At the DFT-HSE06 level, V_Si in alpha-quartz SiO2 (spin state with total moment 1 μB for defect charge -3 and 0 μB for defect charge -4, metastable form of the defect at charge -3) (remark: an unsure charge correction; such values missed their lab check) shows a relaxation energy in charge state -3, from the equilibrium geometry of charge state -4 of 0.98 eV, a Huang–Rhys factor in charge state -3, starting from the geometry of charge state -4 of 18, an effective harmonic phonon energy of the q = -3 potential energy curve in the -3/-4 configuration coordinate diagram of 42 meV, a relaxation energy in charge state -4, from the equilibrium geometry of charge state -3 of 1.36 eV, a Huang–Rhys factor in charge state -4, starting from the geometry of charge state -3 of 25 and an effective harmonic phonon energy of the q = -4 potential energy curve in the -3/-4 configuration coordinate diagram of 47 meV. At the r2SCAN + Boltzmann transport with a constant relaxation time level, Pd5TlAs in P4/mmm, no. 123 (r²SCAN geometry) (remark: this method missed its lab check on Hall coefficients for a constant mean free path; a component's sign depends on the scattering that is assumed) shows a low-field ordinary Hall constant at 295 K for a field applied along the a direction (positive if hole-like) of 2.83 ×10⁻¹⁰ m³/C, an ordinary weak-field Hall coefficient at 295 K with the field along the c axis (negative for electron-like carriers) of 4.38 ×10⁻¹⁰ m³/C and an ordinary R_H at 295 K (low-field limit, directional average, negative if electron-like) of 3.34 ×10⁻¹⁰ m³/C. According to r2SCAN+rVV10, a cluster of 6 copper atoms on the (100) face of silicon (2×1 reconstruction), with one OH and one H coadsorbed on every dimer and all OH lined up on one side of the row (lowest-lying isomer found, unreacted with the support) (remark: this method missed its lab check; an atom lies within the surface; rests on an intact structure that is metastable against reacting with the surface) has a ΔE per atom relative to bulk metal of 1.20 eV, an average binding energy per atom of the supported cluster, free-atom reference (positive = bound) of 2.94 eV, a fragmentation energy into adsorbed clusters of 4 and 2 atoms of 1.09 eV and a fragmentation energy into adsorbed clusters of 3 and 3 atoms of 1.45 eV. At the DFT-HSE06 level, the V_Si–Cl_C pair in 4H-SiC (4H polytype, charge 0, spin 1/2, on the hexagonal site of C and the quasi-cubic site of Si, about C1 symmetry, nucleus: Cl with 3 Si at 2.26 to 2.28 Å, part of the defect, 3.02 Å from the atom with the most spin) (remark: the isotropic part lacks core polarization; in a test radical the isotropic part was over 25% off the all-electron value) shows a smallest-magnitude principal value of the ³⁵Cl hyperfine tensor of -3.09 MHz, a principal component of A(³⁵Cl) with the second-largest magnitude of -5.05 MHz and a largest-magnitude principal value of the ³⁵Cl hyperfine tensor of -5.79 MHz. According to rev-vdW-DF2, the elementary step NHNH* → 2NH* on the Ir(111) surface has a N···N distance in the TS, breaking bond of 1.84 Å, an imaginary frequency of the transition state (magnitude, rigid slab) of 522 cm-1, a total net Bader charge of the adsorbed species in the TS geometry of -0.69 e and a zero-point energy contribution to the forward activation barrier of -0.10 eV. At the rev-vdW-DF2 level, one Pt atom filling a monovacancy 4.6 Å beneath the Nb(110) surface shows a Pt height above the topmost atoms of the clean surface of -4.59 Å, a Pt off-centering distance of 0.02 Å, a shortest Pt–Nb distance of 2.84 Å, a Bader effective charge of Pt of -1.66 e and a largest shift in a host atom's position of 0.05 Å. According to ωB97M-V//ωB97X-D3(BJ), the gas-phase oxidative addition MoCp2 + SiH2Cl2 → Mo(SiH2Cl)Cp2Cl (remark: this method missed its lab check on activation energies; spin-contaminated) has an activation enthalpy ΔH‡ at 298 K for the singlet pathway from isolated reactants of 30.4 kJ/mol. At the PBE0-D3(BJ)//ωB97X-D3(BJ) level, gaseous InH3(PMe3) (name: trihydrido(trimethylphosphine)indium) (remark: not checked against measurements) shows a vertical ionization energy of 9.01 eV and an adiabatic IP (cation fragments into a weakly bound complex) of 6.76 eV. At the transition-state theory on HSE06-D3(BJ)//r2SCAN+rVV10 with a ωB97M-V cluster correction level, the reaction GeH4(g) → GeH3* + H* (dissociative adsorption) at two bonded surface atoms (bare Ge and bare Ge) on H/Ge(110) surface, H-covered everywhere but the reaction site (1.36 nm² simulation cell) (remark: r2SCAN+rVV10 missed its lab check on barriers) shows a log10(rate/s⁻¹) per free site from the gas at 1 Torr, 300 °C of -2.6, a log10(rate/s⁻¹) per free site from the gas at 1 Torr, 400 °C of -1.7, a log10(rate/s⁻¹) per free site from the gas at 1 Torr, 500 °C of -1.1, a log10 k (s⁻¹) for barrier crossing from the adsorbed state, 300 °C of 3.7, a log10 k (s⁻¹) for barrier crossing from the adsorbed state, 400 °C of 4.9 and a log10 k (s⁻¹) for barrier crossing from the adsorbed state, 500 °C of 5.8. At the PBEsol (partly with r2SCAN force constants) + T-matrix and Boltzmann transport level, interstitial Zn in C in Fd-3m (neutral) (remark: the same calculation in r2SCAN missed its lab check; from a small supercell, whose images affect the defect strongly) shows a κ_lat(300 K) at a defect concentration of 1×10¹⁷ cm⁻³ of 2280 W/m·K, a κ_ph (T = 300 K, n_def = 1 × 10¹⁸ cm⁻³) of 2070 W/m·K, a k_L (300 K, defect conc. 1e19 cm⁻³) of 1300 W/m·K and a 300 K lattice thermal conductivity at a defect density of 1E20 cm-3 of 430 W/m·K. According to DFT-r2SCAN, Mn at the bcc Mo Σ5 (210)[001] symmetric tilt GB (solute coverage of one atom per 0.89 nm²) (remark: this method missed its lab check) has a lowest segregation energy, referenced to a substitutional site in bulk Mo (negative values favour segregation) of -0.46 eV. According to HSE06 on r2SCAN+rVV10 geometries, a freestanding (112)-oriented tetragonal HfO2 (P42/nmc) thin film with a thickness of 8 cation layers (orientation given for a 3.6 × 3.6 × 5.2 Å bulk cell, uncapped film at its equilibrium in-plane lattice constants, areas referred to the as-cut film) (remark: not checked against measurements) has a parent bulk phase energy with the monoclinic (P21/c) bulk set to zero of 154.7 meV per cation. According to r2SCAN-D4//ωB97X-D3(BJ), dissociative electron ionisation of an isolated MnOCl molecule giving neutral MnCl, O⁺ and 2 outgoing electrons (remark: not checked against measurements) has a thermodynamic threshold energy at 0 K of 17.95 eV. At the r2SCAN + Boltzmann transport with a constant mean free path level, ScGe2 in Cmcm, no. 63 (geometry optimized at the r²SCAN level, axis convention c < a < b) (remark: this method missed its lab check; a component's sign depends on the scattering that is assumed; so anisotropic that a polycrystal's value can lie far from the mean) shows a low-field ordinary Hall constant at 295 K for a field applied along the a direction (positive if hole-like) of 1.38 ×10⁻¹⁰ m³/C, an ordinary R_H (B ∥ b, B → 0, 295 K) of 0.888 ×10⁻¹⁰ m³/C, an ordinary weak-field Hall coefficient at 295 K with the field along the c axis (negative for electron-like carriers) of 3.71 ×10⁻¹⁰ m³/C and an ordinary R_H at 295 K (low-field limit, directional average, negative if electron-like) of 1.99 ×10⁻¹⁰ m³/C. At the B2GP-PLYP-D3(BJ)//ωB97X-D3(BJ) level, the gas-phase ion-pair formation e⁻ + HfCp2(OMe) → HfCp(OMe)⁺ + Cp⁻ + e⁻ (remark: not checked against measurements) shows a thermodynamic threshold energy at 0 K of 8.52 eV. According to CCSD(T)//ωB97X-D3(BJ), the gas-phase dissociation As(OEt)2 → As(OEt) + OEt (remark: not checked against measurements; a structure keeps a stray imaginary mode) has a 0 K bond dissociation energy of 3.06 eV. At the rev-vdW-DF2//r2SCAN+rVV10 level, the removal of one surface atom as SiF4(g) on rearranged bare β-Si3N4(0001) after 3-for-1 replacement of nitrogen by fluorine (1.3 N replaced per nm²) (in-plane supercell area: 1.50 nm2) (remark: not checked against measurements; a rebuilt layer, which a real surface needn't reach; an upper bound) shows a lowest removal energy found among the sites, with any ligands supplied by the surface of 9.31 eV. According to harmonic transition-state theory on r2SCAN+rVV10//rev-vdW-DF2, CH3CH(CH2)OH(a) → CH3CH(CH)OH(a) + H(a) on the Co(0001) facet (remark: the same calculation in rev-vdW-DF2 missed its lab check on barriers) has a lg(k_fwd/s⁻¹) at 200 °C of 8.1, a lg(k_fwd/s⁻¹) at 300 °C of 9.0, a lg(k_fwd/s⁻¹) at 400 °C of 9.6 and a log10 of the site-normalized backward rate constant in s⁻¹ at unit coverages, 300 °C of 7.2. According to DFT-r2SCAN, an In atom (bonded to 5 O and 1 H; to 6 O without the defect; 2.05 Å from the defect) at an O vacancy holding one H (charge +1; as H on metal; the missing O was bonded to 3 In and 1 Zn; nearest metals In at 2.0 Å, In at 2.4 Å, In at 2.5 Å, Zn at 2.9 Å and In at 3.4 Å) in non-crystalline In–Ga–Zn oxide with [In]:[Ga]:[Zn] = 5:1:3 (remark: such values missed their lab check, which had only other elements; a learned potential made the glass; the structure isn't a minimum in HSE06) has a C_Q(¹¹⁵In) of 157 MHz and an EFG tensor asymmetry of 0.86. At the harmonic transition-state theory on optB88-vdW//rev-vdW-DF2 level, *CH3CHCHC → *CH2CHCHC + *H on the Co/Si-terminated CoSi(100) facet (remark: the same calculation in rev-vdW-DF2 missed its lab check on barriers) shows a lg(k_fwd/s⁻¹) at 200 °C of 2.2, a lg(k_fwd/s⁻¹) at 300 °C of 4.0, a lg(k_fwd/s⁻¹) at 400 °C of 5.3 and a log10 of the site-normalized backward rate constant in s⁻¹ at unit coverages, 300 °C of 6.9. At the ωB97M-V/SMD//B3LYP-D4 level, the aqueous reaction Ga(OH)2(H2O)-OSi(OH)3 + HCl (Ga–O cleavage, Ga silicate cluster model) (via initial addition of the incoming ligand to the metal, 1 M etchant as a preformed complex, 3 added explicit waters) (remark: this method missed its lab check; the metal has fewer neighbors than in many solids, so may react far more easily than its film; the metal may hold too few waters; ωB97M-V's barriers on metals are below measured ones; forms with a further bridge, which can be much lower, were left out) shows a gas-phase electronic term ΔE‡_gas of the Gibbs energy of activation at 25 °C of 56.6 kJ/mol, a contribution of implicit solvation to the free energy of activation at 25 °C of -16.1 kJ/mol, a ZPE correction to the activation free energy at 25 °C of -8.1 kJ/mol, a thermal enthalpy term ΔH‡_therm of the Gibbs energy of activation at 25 °C of 0.5 kJ/mol and a -TΔS term in the Gibbs free energy barrier at 25 °C of -2.7 kJ/mol. According to DFT-PBEsol, Pb in Fm-3m (remark: not checked against measurements; the lattice has imaginary phonons at 295 K in one or more functionals) has a Drude plasma frequency squared, (ħω_p,D)² of 90.5 eV². At the transition-state theory on HSE06-D3(BJ)//r2SCAN+rVV10 (no better than guessing on published processes) level, the initial uptake of PH3 with no inhibitor on Si0.5Ge0.5(100)-(2×1), with one H on each dimer atom versus amorphous SiO2 with 4.1 OH per nm² (precursor pressure of 10 Pa) (remark: r2SCAN+rVV10 missed its lab check on sticking probabilities; first steps on ideal surfaces, not a film's selectivity; one patch of a glass that a learned potential made; the limits are for a further step that takes 1 s or no time; the slab has a lower form; this approach missed its lab check on selectivity) shows a lower limit of the log10 uptake rate ratio (H-terminated SiGe to SiO2) at 400 °C of 3.4, a lower limit of the log10 uptake rate ratio (H-terminated SiGe to SiO2) at 500 °C of 1.4, a lower limit of the log10 uptake rate ratio (H-terminated SiGe to SiO2) at 600 °C of 0.0, an upper limit of log10 S at 400 °C (S = uptake rate on H-terminated SiGe divided by that on SiO2) of 7.4, an upper limit of log10 S at 500 °C (S = uptake rate on H-terminated SiGe divided by that on SiO2) of 8.1 and an upper limit of log10 S at 600 °C (S = uptake rate on H-terminated SiGe divided by that on SiO2) of 7.3. According to HSE06 on r2SCAN geometries, an O atom (neighbours Ga at 1.83 Å (which has 4 O), Ga at 1.88 Å (3 O), Ga at 1.90 Å (4 O); 3.08 Å from the defect) at an O vacancy holding one H (charge 0; as H on metal; the missing O was bonded to 3 Ga; nearest metals Ga at 1.9 Å, Ga at 1.9 Å, Ga at 2.0 Å, Ga at 3.3 Å and Ga at 3.3 Å) in non-crystalline In–Ga–Zn oxide with [In]:[Ga]:[Zn] = 1:3:2 (remark: not checked against measurements; a learned potential made the glass; it may ionize in a larger cell; this form is never the stable one in HSE06) has an isotropic hyperfine interaction constant of the ¹⁷O nucleus of -85.0 MHz, a ¹⁷O hyperfine principal value (smallest in magnitude) of -76.0 MHz, a ¹⁷O hyperfine principal value (intermediate in magnitude) of -77.0 MHz and a ¹⁷O hyperfine coupling A_zz (largest-magnitude principal value) of -102 MHz. At the rev-vdW-DF2 level, BN adsorbed on the Si-terminated NiSi2(111) surface shows a smallest bond length between B of the adsorbate and Si of the surface of 1.98 Å, a smallest bond length between B of the adsorbate and Ni of the surface of 2.21 Å, a smallest bond length between N of the adsorbate and Si of the surface of 1.75 Å and a d_B–N of the adsorbed species of 1.31 Å. At the r2SCAN+rVV10 level, SiH3Cl on clean Cu(111) (adsorbed without dissociation, 1.14/nm²) (remark: at best metastable, as a reacted form is lower in r2SCAN+rVV10) shows a deformation energy of the surface of 0.06 eV, an energy cost of distorting the adsorbate from its free geometry to its adsorbed geometry of 1.61 eV, an interaction term of the adsorption energy, with adsorbate and surface in their deformed geometries of -2.40 eV, a nonlocal dispersion contribution to the adsorption energy of -0.35 eV, a ΔZPE_ads of -0.05 eV and an ω_max of the adsorbate (harmonic) of 2226 cm-1. According to one-shot HSE06 on r2SCAN+rVV10 orbitals and geometries, a free-standing α-Al2O3(01-12) slab (corundum, R-3c) with 3 cation layers (hkl relative to a 4.8 Å × 4.8 Å × 13.0 Å cell, unpassivated) (remark: this method missed its lab check; the k-mesh can miss a band edge) has an ionization energy from the bulk VBM at the surface with the higher vacuum level of 9.78 eV and an ionization energy (IE) from the bulk VBM to the lower of the two faces' vacuum levels of 7.90 eV. According to PBE0-D3(BJ)//ωB97X-D3(BJ), the gas-phase dissociative electron attachment e⁻ + RuCp(dmpd) → Ru(dmpd)⁻ + Cp (dmpd: 2,4-dimethylpentadienyl) (remark: not checked against measurements) has a thermodynamic threshold energy at 0 K of 4.68 eV. According to DFT-PBEsol, La_Ga in monoclinic Ga2O3 (Ga_oct site, q = 0) has a shortest La–O interatomic distance of 2.23 Å, a spring constant for stretching between lanthanum and the closest oxygen atom of 8.7 eV/Å², an interatomic distance r(La–O) to the 2nd through 3rd closest O atoms of 2.26 Å, a radial force constant k_r between La and each of the 2nd to 3rd closest neighbouring O atoms of 8.1 eV/Å², an interatomic distance r(La–O) to the 4th closest O atom of 2.41 Å and a spring constant along the line from lanthanum to the 4th closest oxygen atom of 4.0 eV/Å². At the RPBE ΔSCF on r2SCAN+rVV10 geometries level, an F atom (bonded to Ti of the surface; one of 2 alike) of reacted XeF2 (split into Xe (with no bond to the surface) and 2 × F (on Ti)) on TiN(111), with a full layer of O in the places of the next N, and H on one O in three (coverage 1.08 per nm²) (remark: not checked against measurements; an idealized termination; other products may be lower) shows a chemical shift of the fluorine 1s binding energy relative to fluorine bonded to xenon in XeF2 vapour, corrected by adding the work function of the adsorbate-free surface of -3.28 eV. According to DFT-HSE06, a Ga vacancy near the interface of Al2O3 on GaN(0001) (GaN side of interface 1, the Ga-face (0001) of GaN facing Al2O3, 6.1 Å in, 4 N neighbours) (remark: one site in one model; this method missed its lab check) has an isotropic 14N hyperfine parameter at the most spin-polarized atom in charge state 0 of 12.9 MHz. At the DFT-PBEsol level, (Y, Nb):ZrO2, antipolar orthorhombic Pbca, Y/(all cations) = 12.5%, Nb/(all cations) = 12.5% (zero external stress, random alloy modelled by one Zr24Y4Nb4O64 SQS) (remark: not checked against measurements) shows a min(a_pc, b_pc, c_pc) of 5.034 Å, an intermediate pseudocubic lattice parameter of 5.088 Å and a max(a_pc, b_pc, c_pc) of 5.252 Å.